Relaxed structures from a DFT study of these cases:
- dicobalt hexacarbonyl tert-butylacetylene adsorbed on a full inhibitor layer of butanethiol (bound by BuSH → C4H9S* + ½ H2; 5.6 per nm²) on bare TiN(100)
- the reaction [C4H9S]* + CCTBA → [C4H9S]Co2(CO)5(C6H10)* + CO (CCTBA = dicobalt hexacarbonyl tert-butylacetylene) at a full inhibitor layer of butanethiol (bound by BuSH → C4H9S* + ½ H2; 5.6 per nm²) on bare TiN(100)
- the reaction CCTBA → Co2(CO)5(C6H10)* + CO* (CCTBA = dicobalt hexacarbonyl tert-butylacetylene) at a full inhibitor layer of butanethiol (bound by BuSH → C4H9S* + ½ H2; 5.6 per nm²) on bare TiN(100)
- the reaction CCTBA → Co2(CO)6* + C6H10* (CCTBA = dicobalt hexacarbonyl tert-butylacetylene) at a full inhibitor layer of butanethiol (bound by BuSH → C4H9S* + ½ H2; 5.6 per nm²) on bare TiN(100)
- dicobalt hexacarbonyl tert-butylacetylene adsorbed on a full inhibitor layer of butanethiol (bound by BuSH → C4H9S* + ½ H2; 5.6 per nm²), less one molecule per cell, on bare TiN(100)
- the reaction [C4H9S]* + CCTBA → [C4H9S]Co2(CO)5(C6H10)* + CO (CCTBA = dicobalt hexacarbonyl tert-butylacetylene) at a full inhibitor layer of butanethiol (bound by BuSH → C4H9S* + ½ H2; 5.6 per nm²), less one molecule per cell, on bare TiN(100)
- the reaction CCTBA → Co2(CO)5(C6H10)* + CO* (CCTBA = dicobalt hexacarbonyl tert-butylacetylene) at a full inhibitor layer of butanethiol (bound by BuSH → C4H9S* + ½ H2; 5.6 per nm²), less one molecule per cell, on bare TiN(100)
- the reaction CCTBA → Co2(CO)6* + C6H10* (CCTBA = dicobalt hexacarbonyl tert-butylacetylene) at a full inhibitor layer of butanethiol (bound by BuSH → C4H9S* + ½ H2; 5.6 per nm²), less one molecule per cell, on bare TiN(100)

They can include metastable forms and reference structures, such as a clean host or a free molecule. Learned potentials proposed many of the starting structures, and made any amorphous part.

A slab (C48Co2H91N80O6S9Ti80), relaxed in r2SCAN+rVV10 with the first 80 atoms held:
316
Lattice="13.3585 0 0 0 13.3585 0 0 0 32.5" pbc="T T F"
N 0 0 6
N 6.679 0 6
Ti 4.676 0.668 6
Ti 11.355 0.668 6
N 2.672 1.336 6
N 9.351 1.336 6
Ti 0.668 2.004 6
Ti 7.347 2.004 6
N 5.343 2.672 6
N 12.023 2.672 6
Ti 3.34 3.34 6
Ti 10.019 3.34 6
N 1.336 4.008 6
N 8.015 4.008 6
Ti 6.011 4.676 6
Ti 12.691 4.676 6
N 4.008 5.343 6
N 10.687 5.343 6
Ti 2.004 6.011 6
Ti 8.683 6.011 6
N 0 6.679 6
N 6.679 6.679 6
Ti 4.676 7.347 6
Ti 11.355 7.347 6
N 2.672 8.015 6
N 9.351 8.015 6
Ti 0.668 8.683 6
Ti 7.347 8.683 6
N 5.343 9.351 6
N 12.023 9.351 6
Ti 3.34 10.019 6
Ti 10.019 10.019 6
N 1.336 10.687 6
N 8.015 10.687 6
Ti 6.011 11.355 6
Ti 12.691 11.355 6
N 4.008 12.023 6
N 10.687 12.023 6
Ti 2.004 12.691 6
Ti 8.683 12.691 6
Ti 0 0 8.112
Ti 6.679 0 8.112
N 4.676 0.668 8.112
N 11.355 0.668 8.112
Ti 2.672 1.336 8.112
Ti 9.351 1.336 8.112
N 0.668 2.004 8.112
N 7.347 2.004 8.112
Ti 5.343 2.672 8.112
Ti 12.023 2.672 8.112
N 3.34 3.34 8.112
N 10.019 3.34 8.112
Ti 1.336 4.008 8.112
Ti 8.015 4.008 8.112
N 6.011 4.676 8.112
N 12.691 4.676 8.112
Ti 4.008 5.343 8.112
Ti 10.687 5.343 8.112
N 2.004 6.011 8.112
N 8.683 6.011 8.112
Ti 0 6.679 8.112
Ti 6.679 6.679 8.112
N 4.676 7.347 8.112
N 11.355 7.347 8.112
Ti 2.672 8.015 8.112
Ti 9.351 8.015 8.112
N 0.668 8.683 8.112
N 7.347 8.683 8.112
Ti 5.343 9.351 8.112
Ti 12.023 9.351 8.112
N 3.34 10.019 8.112
N 10.019 10.019 8.112
Ti 1.336 10.687 8.112
Ti 8.015 10.687 8.112
N 6.011 11.355 8.112
N 12.691 11.355 8.112
Ti 4.008 12.023 8.112
Ti 10.687 12.023 8.112
N 2.004 12.691 8.112
N 8.683 12.691 8.112
Ti 4.695 0.656 10.212
Ti 11.373 0.672 10.218
N 2.677 1.336 10.234
Ti 0.652 1.997 10.209
Ti 7.363 2.022 10.24
Ti 10.023 3.321 10.246
Ti 5.996 4.661 10.243
Ti 12.7 4.685 10.221
N 10.681 5.347 10.239
Ti 1.981 6.004 10.239
Ti 8.664 6.024 10.21
Ti 4.682 7.334 10.239
Ti 11.338 7.373 10.22
Ti 0.678 8.689 10.223
Ti 7.329 8.678 10.236
Ti 3.332 10 10.231
Ti 10.024 10.034 10.219
Ti 12.676 11.345 10.23
Ti 6.027 11.357 10.222
Ti 2.018 12.666 10.202
Ti 8.675 12.7 10.243
N 6.686 0.012 10.268
N 9.361 1.332 10.279
N 5.342 2.666 10.273
N 12.026 2.68 10.261
Ti 3.339 3.36 10.255
N 1.329 4.001 10.274
N 8.016 4.015 10.276
N 3.994 5.345 10.281
N 6.672 6.669 10.274
N 13.344 6.692 10.265
N 2.673 7.998 10.274
N 9.338 8.032 10.262
N 5.336 9.352 10.269
N 12.025 9.351 10.264
N 1.331 10.685 10.263
N 8.02 10.684 10.268
N 4.019 12.005 10.257
N 10.683 12.037 10.269
N 0.011 13.342 10.261
N 4.624 0.62 12.247
N 11.443 0.693 12.249
Ti 2.692 1.334 12.214
N 0.712 1.936 12.243
Ti 10.678 5.349 12.222
N 8.725 6.056 12.239
N 10.077 10.06 12.248
N 2.079 12.698 12.222
N 7.42 2.038 12.297
N 5.94 4.64 12.308
N 12.65 4.744 12.286
N 1.907 5.98 12.294
N 11.277 7.342 12.279
N 4.725 7.372 12.276
N 0.718 8.709 12.262
N 7.277 8.653 12.296
N 3.273 9.979 12.29
N 12.629 11.329 12.296
N 6.073 11.386 12.254
N 8.619 12.667 12.298
Ti 6.668 0.04 12.369
Ti 9.389 1.336 12.391
Ti 5.347 2.664 12.387
Ti 12.062 2.666 12.375
N 3.325 3.327 12.444
N 10.036 3.347 12.421
Ti 1.275 4 12.366
Ti 8.023 4.023 12.392
Ti 3.973 5.331 12.4
Ti 6.692 6.645 12.379
Ti 13.324 6.724 12.367
Ti 2.684 7.98 12.371
Ti 9.328 8.06 12.367
Ti 12.032 9.34 12.375
Ti 5.337 9.366 12.379
Ti 1.331 10.706 12.37
Ti 8.026 10.683 12.373
Ti 4.031 11.978 12.355
Ti 10.682 12.056 12.379
Ti 0.034 13.318 12.366
S 10.278 0.131 14.503
S 6.062 1.465 14.535
S 13.308 3.006 14.533
S 7.677 5.407 14.541
S 3.583 6.677 14.534
S 12.921 8.172 14.546
S 8.94 9.504 14.501
S 4.926 10.775 14.509
S 0.972 12.168 14.487
H 3.92 0.383 14.715
H 12.035 5 14.926
H 1.381 5.876 15.118
H 2.755 9.911 15.121
H 10.386 3.219 15.216
H 10.719 7.438 15.248
H 6.766 8.701 15.18
H 12.141 11.468 15.226
H 8.067 12.751 15.163
H 5.533 4.566 15.253
C 4.585 0.894 15.425
H 3.582 2.804 15.424
C 12.298 4.131 15.542
C 2.326 5.989 15.66
C 7.722 8.867 15.69
C 3.699 10.073 15.653
C 13.108 11.623 15.716
C 9.014 12.932 15.683
C 6.488 4.745 15.756
C 11.676 7.607 15.754
H 4.073 9.089 15.949
H 1.888 1.109 15.996
H 2.661 4.991 15.958
H 8.085 7.891 16.021
H 4.907 0.129 16.136
C 3.834 2.008 16.139
C 11.046 3.432 16.063
H 6.868 3.776 16.091
H 12.023 6.649 16.143
H 0.086 10.654 16.09
H 9.352 11.974 16.086
H 8.463 1.539 16.347
H 12.645 0.239 16.425
H 12.926 4.487 16.362
H 11.333 2.455 16.47
H 5.939 6.661 16.543
H 1.779 7.863 16.533
H 11.089 9.524 16.539
H 7.125 10.762 16.511
H 3.007 11.894 16.548
C 8.847 0.61 16.785
C 2.558 1.472 16.782
H 10.102 5.242 16.772
C 12.999 12.645 16.838
H 4.483 2.462 16.896
C 6.316 5.706 16.921
C 2.156 6.894 16.872
C 11.517 8.586 16.908
C 7.552 9.818 16.865
C 3.49 10.965 16.866
H 1.515 3.349 17.012
C 10.286 4.222 17.128
H 9.831 0.845 17.206
H 9.296 3.768 17.249
H 0.64 12.835 17.245
H 3.141 7.078 17.317
H 12.51 8.826 17.309
H 8.537 10.053 17.285
H 4.462 11.242 17.29
H 2.81 0.602 17.396
H 7.298 5.907 17.37
H 0.23 6.182 17.504
H 5.687 8.99 17.53
H 1.677 10.006 17.51
H 6.938 13.267 17.504
C 1.834 2.504 17.626
H 4.384 4.995 17.56
H 9.655 7.783 17.634
H 11.077 12.004 17.567
C 7.928 0.151 17.91
C 1.227 6.321 17.936
C 2.648 10.282 17.937
C 5.37 5.186 18
C 10.652 8.015 18.027
C 6.67 9.224 17.955
C 12.082 12.187 17.965
H 0.939 2.086 18.096
H 1.576 5.327 18.231
H 3.128 9.341 18.226
H 7.094 8.266 18.274
H 8.32 12.58 18.339
H 2.483 2.894 18.416
H 5.732 4.217 18.369
H 11.979 4.705 18.425
H 11.078 7.061 18.356
H 12.436 11.225 18.353
C 10.989 4.242 18.481
H 7.312 2.109 18.612
H 11.665 0.814 18.731
H 4.864 7.133 18.806
H 11.126 3.225 18.857
H 0.735 8.197 18.914
H 10.123 9.923 18.924
H 6.08 11.101 18.881
H 1.958 12.092 18.908
C 7.801 1.209 18.998
C 12.013 13.203 19.098
O 4.503 0.58 19.21
H 10.409 4.794 19.224
C 5.243 6.17 19.156
C 1.12 7.207 19.171
C 10.536 8.955 19.22
C 6.507 10.134 19.162
C 2.443 11.148 19.17
H 8.786 1.506 19.37
H 13.001 -0.001 19.542
H 6.215 6.351 19.623
H 2.099 7.344 19.639
H 7.471 10.331 19.639
H 3.399 11.389 19.641
H 11.516 9.14 19.666
H 7.22 0.849 19.849
H 4.563 5.812 19.929
H 0.454 6.768 19.916
H 5.85 9.689 19.912
H 1.818 10.647 19.913
H 11.334 12.882 19.891
H 9.889 8.538 19.995
C 4.442 1.341 20.061
O 2.472 4.489 20.668
C 3.246 3.69 20.935
H 2.149 13.341 20.934
O 6.902 4.032 21.083
C 5.93 3.444 21.204
H 1.075 2.206 21.383
Co 4.43 2.497 21.419
O 5.395 11.847 21.664
H 0.923 12.656 22.005
C 1.932 13.073 21.969
H 2.631 12.293 22.274
C 5.327 12.825 22.251
C 0.975 1.967 22.443
H 13.336 1.552 22.6
C 3.387 1.573 22.803
C 2.029 0.937 22.876
H 1.058 2.891 23.018
Co 5.228 0.988 23.174
C 6.902 1.599 23.279
O 7.974 1.985 23.348
C 4.115 2.571 23.33
H 4.066 3.376 24.047
C 1.765 0.527 24.333
H 0.754 0.123 24.42
H 2.465 13.114 24.656
C 5.083 0.386 24.809
H 1.854 1.382 25.006
O 5.01 0.015 25.889

A slab (C48Co2H91N80O6S9Ti80), relaxed in r2SCAN+rVV10 with the first 80 atoms held:
316
Lattice="13.3585 0 0 0 13.3585 0 0 0 32.5" pbc="T T F"
N 0 0 6
N 6.679 0 6
Ti 4.676 0.668 6
Ti 11.355 0.668 6
N 2.672 1.336 6
N 9.351 1.336 6
Ti 0.668 2.004 6
Ti 7.347 2.004 6
N 5.343 2.672 6
N 12.023 2.672 6
Ti 3.34 3.34 6
Ti 10.019 3.34 6
N 1.336 4.008 6
N 8.015 4.008 6
Ti 6.011 4.676 6
Ti 12.691 4.676 6
N 4.008 5.343 6
N 10.687 5.343 6
Ti 2.004 6.011 6
Ti 8.683 6.011 6
N 0 6.679 6
N 6.679 6.679 6
Ti 4.676 7.347 6
Ti 11.355 7.347 6
N 2.672 8.015 6
N 9.351 8.015 6
Ti 0.668 8.683 6
Ti 7.347 8.683 6
N 5.343 9.351 6
N 12.023 9.351 6
Ti 3.34 10.019 6
Ti 10.019 10.019 6
N 1.336 10.687 6
N 8.015 10.687 6
Ti 6.011 11.355 6
Ti 12.691 11.355 6
N 4.008 12.023 6
N 10.687 12.023 6
Ti 2.004 12.691 6
Ti 8.683 12.691 6
Ti 0 0 8.112
Ti 6.679 0 8.112
N 4.676 0.668 8.112
N 11.355 0.668 8.112
Ti 2.672 1.336 8.112
Ti 9.351 1.336 8.112
N 0.668 2.004 8.112
N 7.347 2.004 8.112
Ti 5.343 2.672 8.112
Ti 12.023 2.672 8.112
N 3.34 3.34 8.112
N 10.019 3.34 8.112
Ti 1.336 4.008 8.112
Ti 8.015 4.008 8.112
N 6.011 4.676 8.112
N 12.691 4.676 8.112
Ti 4.008 5.343 8.112
Ti 10.687 5.343 8.112
N 2.004 6.011 8.112
N 8.683 6.011 8.112
Ti 0 6.679 8.112
Ti 6.679 6.679 8.112
N 4.676 7.347 8.112
N 11.355 7.347 8.112
Ti 2.672 8.015 8.112
Ti 9.351 8.015 8.112
N 0.668 8.683 8.112
N 7.347 8.683 8.112
Ti 5.343 9.351 8.112
Ti 12.023 9.351 8.112
N 3.34 10.019 8.112
N 10.019 10.019 8.112
Ti 1.336 10.687 8.112
Ti 8.015 10.687 8.112
N 6.011 11.355 8.112
N 12.691 11.355 8.112
Ti 4.008 12.023 8.112
Ti 10.687 12.023 8.112
N 2.004 12.691 8.112
N 8.683 12.691 8.112
Ti 4.695 0.655 10.212
Ti 11.374 0.672 10.218
N 2.678 1.336 10.234
Ti 0.652 1.997 10.209
Ti 7.363 2.022 10.24
Ti 10.023 3.321 10.246
Ti 5.996 4.661 10.243
Ti 12.7 4.685 10.222
N 10.681 5.347 10.24
Ti 1.981 6.004 10.239
Ti 8.664 6.024 10.21
Ti 4.682 7.334 10.24
Ti 11.338 7.372 10.22
Ti 0.678 8.689 10.223
Ti 7.329 8.678 10.235
Ti 3.332 10 10.231
Ti 10.025 10.034 10.219
Ti 12.676 11.345 10.23
Ti 6.027 11.357 10.222
Ti 2.018 12.666 10.203
Ti 8.674 12.7 10.243
N 6.685 0.012 10.268
N 9.361 1.332 10.278
N 5.342 2.666 10.273
N 12.026 2.68 10.261
Ti 3.339 3.361 10.255
N 1.329 4.001 10.274
N 8.016 4.015 10.276
N 3.993 5.345 10.281
N 6.672 6.668 10.274
N 13.344 6.692 10.265
N 2.673 7.998 10.274
N 9.337 8.032 10.262
N 5.336 9.352 10.269
N 12.025 9.351 10.264
N 1.331 10.685 10.263
N 8.02 10.684 10.268
N 4.019 12.004 10.257
N 10.683 12.037 10.268
N 0.012 13.341 10.261
N 4.624 0.62 12.247
N 11.444 0.694 12.248
Ti 2.692 1.334 12.213
N 0.713 1.935 12.242
Ti 10.678 5.348 12.222
N 8.725 6.056 12.24
N 10.077 10.06 12.248
N 2.079 12.698 12.223
N 7.42 2.039 12.297
N 5.941 4.64 12.309
N 12.65 4.744 12.287
N 1.907 5.98 12.294
N 11.277 7.342 12.279
N 4.725 7.371 12.277
N 0.718 8.709 12.263
N 7.278 8.653 12.296
N 3.273 9.979 12.29
N 12.629 11.329 12.296
N 6.073 11.386 12.255
N 8.619 12.667 12.297
Ti 6.668 0.04 12.369
Ti 9.389 1.337 12.39
Ti 5.347 2.663 12.387
Ti 12.063 2.667 12.375
N 3.325 3.327 12.444
N 10.036 3.347 12.421
Ti 1.275 3.999 12.367
Ti 8.023 4.024 12.392
Ti 3.972 5.332 12.401
Ti 6.692 6.645 12.38
Ti 13.324 6.724 12.367
Ti 2.685 7.979 12.372
Ti 9.328 8.06 12.366
Ti 12.032 9.339 12.375
Ti 5.337 9.366 12.379
Ti 1.331 10.706 12.37
Ti 8.025 10.682 12.373
Ti 4.032 11.978 12.356
Ti 10.682 12.056 12.378
Ti 0.035 13.317 12.366
S 10.277 0.131 14.5
S 6.065 1.464 14.534
S 13.315 3.003 14.531
S 7.678 5.406 14.542
S 3.582 6.678 14.535
S 12.917 8.168 14.546
S 8.938 9.505 14.5
S 4.924 10.776 14.51
S 0.97 12.165 14.486
H 3.929 0.371 14.723
H 12.04 4.994 14.93
H 1.374 5.89 15.116
H 2.749 9.92 15.125
H 10.399 3.206 15.224
H 10.706 7.448 15.237
H 6.762 8.708 15.178
H 12.135 11.468 15.213
H 8.062 12.758 15.158
H 5.535 4.563 15.254
C 4.593 0.889 15.429
H 3.572 2.788 15.421
C 12.307 4.126 15.545
C 2.321 5.992 15.659
C 11.665 7.603 15.746
C 7.718 8.87 15.687
C 3.695 10.079 15.656
C 13.101 11.615 15.707
C 9.011 12.932 15.677
C 6.491 4.744 15.757
H 1.903 1.075 16.029
H 2.648 4.99 15.951
H 8.078 7.892 16.017
H 4.065 9.095 15.954
H 4.922 0.129 16.143
C 3.838 2.001 16.141
C 11.06 3.422 16.07
H 6.872 3.775 16.093
H 11.999 6.638 16.127
H 0.073 10.642 16.075
H 9.345 11.97 16.074
H 12.654 0.23 16.427
H 8.457 1.533 16.354
H 12.938 4.484 16.363
H 11.353 2.448 16.476
H 5.938 6.659 16.543
H 1.804 7.872 16.541
H 11.099 9.52 16.544
H 7.127 10.765 16.512
H 3.021 11.911 16.546
C 8.853 0.605 16.784
C 2.574 1.461 16.803
H 10.1 5.224 16.777
C 12.991 12.629 16.837
H 4.491 2.469 16.887
C 6.318 5.705 16.922
C 2.158 6.892 16.876
C 11.514 8.574 16.907
C 7.553 9.819 16.865
C 3.491 10.976 16.867
H 1.506 3.326 17.003
C 10.299 4.208 17.136
H 9.842 0.845 17.19
H 9.315 3.743 17.265
H 3.142 7.052 17.331
H 12.508 8.798 17.314
H 8.539 10.052 17.283
H 4.465 11.24 17.295
H 0.628 12.803 17.259
H 2.842 0.607 17.432
H 7.299 5.908 17.369
H 0.206 6.237 17.488
H 5.686 8.999 17.535
H 1.656 10.058 17.514
H 11.053 11.995 17.529
H 6.957 13.259 17.535
C 1.846 2.502 17.633
H 4.389 4.988 17.563
H 9.639 7.789 17.62
C 7.956 0.137 17.922
C 1.205 6.332 17.926
C 2.636 10.307 17.938
C 12.052 12.173 17.946
C 5.375 5.183 18.002
C 10.637 8.005 18.018
C 6.672 9.226 17.956
H 0.964 2.082 18.125
H 1.518 5.321 18.205
H 3.094 9.351 18.218
H 11.049 7.043 18.342
H 7.093 8.265 18.271
H 12.394 11.209 18.337
H 8.354 12.561 18.334
H 2.499 2.92 18.404
H 5.74 4.217 18.372
H 11.99 4.724 18.422
C 11.01 4.243 18.484
H 11.633 0.801 18.708
H 7.364 2.091 18.655
H 4.863 7.13 18.806
H 11.169 3.228 18.86
H 0.783 8.209 18.934
H 10.129 9.912 18.928
H 6.094 11.103 18.89
H 2 12.128 18.936
C 7.855 1.185 19.023
C 11.967 13.187 19.079
O 4.566 0.586 19.219
H 10.424 4.783 19.231
C 5.245 6.169 19.157
C 1.125 7.2 19.176
C 10.527 8.936 19.218
C 6.518 10.134 19.167
C 2.462 11.167 19.179
H 8.847 1.471 19.382
H 12.947 13.333 19.542
H 6.216 6.354 19.622
H 7.486 10.324 19.64
H 3.429 11.377 19.643
H 2.104 7.287 19.653
H 11.508 9.105 19.671
H 7.285 0.819 19.88
H 4.567 5.81 19.931
H 0.434 6.776 19.908
H 5.864 9.688 19.918
H 1.832 10.673 19.923
H 11.271 12.869 19.858
H 9.871 8.523 19.987
C 4.531 1.353 20.066
O 2.508 4.416 20.657
H 1.852 0.674 20.827
C 3.312 3.655 20.947
O 6.973 4.108 21.095
C 6.021 3.488 21.203
Co 4.54 2.504 21.424
H 2.58 12.647 21.65
O 5.206 11.704 21.712
C 1.851 0.093 21.752
H 0.864 13 21.868
H 1.118 2.706 22.122
C 5.282 12.722 22.226
C 3.541 1.581 22.838
C 2.169 0.982 22.953
C 7.089 1.416 23.004
O 8.186 1.73 22.95
C 1.138 2.118 23.04
Co 5.378 0.919 23.088
H 0.142 1.694 23.185
C 4.331 2.537 23.352
H 1.355 2.784 23.876
H 4.351 3.319 24.095
C 2.104 0.148 24.241
H 2.789 12.659 24.193
H 1.091 13.121 24.373
C 5.345 0.379 24.752
H 2.359 0.751 25.115
O 5.335 0.047 25.846
